Calculated properties

rhombohedral InGaZnO4 (R3m) with Ta substituting for 11.1% of the Ga (1.4×10²¹ dopants per cm³), periodically doped crystal, Ga and Zn segregated by layer, neutral dopants in a Cs configuration, cell held at the pristine r2SCAN size and shape, no spin-orbit interaction by LAK on r²SCAN geometries (remark: not checked against measurements; another form is close in energy, and other methods may prefer it) -> height of the Fermi level above the conduction band bottom 1.770 eV